[DFT-HSE06] HgVO3 (P-1), carriers: holes: HSE06 hole effective mass along the lightest direction = 0.37 m_0, HSE06 hole effective mass along the heaviest direction = 25.09 m_0, assured valence-band density of states effective mass at the HSE06 level = 1.85 m_0, p-type Fermi surface complexity factor calculated with the HSE06 hybrid functional = 3.2, assured hole complexity factor calculated with the HSE06 hybrid functional = 2.9, HSE06 minimum direct VB1–VB2 splitting near the VBM = 1.16 eV
[DFT-HSE06] HgBe2Te3 (Imm2), carriers: holes: HSE06 hole effective mass along the lightest direction = 0.18 m_0, HSE06 hole effective mass along the heaviest direction = 1.02 m_0, hole density-of-states effective mass (HSE06) = 0.37 m_0, assured valence-band density of states effective mass at the HSE06 level = 0.37 m_0, p-type Fermi surface complexity factor calculated with the HSE06 hybrid functional = 1.1, assured hole complexity factor calculated with the HSE06 hybrid functional = 1.1
[DFT-HSE06] CdSn2I6 (R-3), carriers: holes: HSE06 hole effective mass along the lightest direction = 1.03 m_0, HSE06 hole effective mass along the heaviest direction = 2.14 m_0, assured valence-band density of states effective mass at the HSE06 level = 4.64 m_0, p-type Fermi surface complexity factor calculated with the HSE06 hybrid functional = 7.2, assured hole complexity factor calculated with the HSE06 hybrid functional = 7.2, HSE06 minimum direct VB1–VB2 splitting near the VBM = 0.18 eV
[DFT-HSE06] Sr3PbO4 (I-43m), carriers: holes: HSE06 hole effective mass along the lightest direction = 0.27 m_0, HSE06 hole effective mass along the heaviest direction = 0.27 m_0, assured valence-band density of states effective mass at the HSE06 level = 0.26 m_0, p-type Fermi surface complexity factor calculated with the HSE06 hybrid functional = 0.9, assured hole complexity factor calculated with the HSE06 hybrid functional = 0.9, HSE06 minimum direct VB1–VB2 splitting near the VBM = 1.66 eV
[DFT-HSE06] LiRhO2 (I41/amd), carriers: holes: HSE06 hole effective mass along the lightest direction = 1.41 m_0, assured valence-band density of states effective mass at the HSE06 level = 4.50 m_0, p-type Fermi surface complexity factor calculated with the HSE06 hybrid functional = 3.9, assured hole complexity factor calculated with the HSE06 hybrid functional = 3.7, HSE06 minimum direct VB1–VB2 splitting near the VBM = 0.00 eV
[DFT-HSE06] Sr5CaPb2O8 (I-42m), carriers: holes: HSE06 hole effective mass along the lightest direction = 0.28 m_0, HSE06 hole effective mass along the heaviest direction = 0.30 m_0, assured valence-band density of states effective mass at the HSE06 level = 0.28 m_0, p-type Fermi surface complexity factor calculated with the HSE06 hybrid functional = 0.9, assured hole complexity factor calculated with the HSE06 hybrid functional = 0.9, HSE06 minimum direct VB1–VB2 splitting near the VBM = 1.65 eV
[DFT-HSE06] germanium selenide (GeSe) (R-3m), carriers: holes: HSE06 hole effective mass along the lightest direction = 0.34 m_0, HSE06 hole effective mass along the heaviest direction = 0.63 m_0, assured valence-band density of states effective mass at the HSE06 level = 0.98 m_0, p-type Fermi surface complexity factor calculated with the HSE06 hybrid functional = 2.8, assured hole complexity factor calculated with the HSE06 hybrid functional = 2.8, HSE06 minimum direct VB1–VB2 splitting near the VBM = 2.65 eV